Computed values

Within PET-OMAD-S (machine-learned potential), Pt4Au [I4/m, #87] is found to have an average volume per atom of 15 Å3/atom.

MgCd3S2Se2 [R3m, #160] was studied in MACE-MPA-0 (machine-learned potential), where its average volume per atom equals 27 Å3/atom.